Computed values

tetragonal Zr3SiO8 (#121) | r2SCAN meta-GGA | net magnetization: 0.00 μB per atom
orthorhombic ZrNbBC (#63) | DFT (PBE) | net magnetization: 0.00 μB per atom
cubic CsPbCl3 (Pm-3m) | r2SCAN meta-GGA | net magnetization: 0.00 μB per atom
cubic K2ZnH4 (#216) | r2SCAN+rVV10 | net magnetization: 0.00 μB per atom
orthorhombic LiSi2P3 (#44) | r2SCAN meta-GGA | net magnetization: 0.00 μB per atom
monoclinic Ba(N3)Cl (#11) | r2SCAN meta-GGA | net magnetization: 0.00 μB per atom
trigonal KBaPt2P2 (#164) | r2SCAN meta-GGA | net magnetization: 0.00 μB per atom
triclinic NbBr5 (#2) | r2SCAN+rVV10 | net magnetization: 0.00 μB per atom
orthorhombic Na2Zn2TeO6 (#20) | r2SCAN meta-GGA | net magnetization: 0.00 μB per atom
tetragonal Ta2NbO3 (#123) | r2SCAN meta-GGA | net magnetization: 0.00 μB per atom
WSi2P4 (R3m) | r2SCAN+rVV10 | net magnetization: 0.00 μB per atom
cubic Na2MgPdH6 (#225) | DFT (PBEsol) | net magnetization: 0.00 μB per atom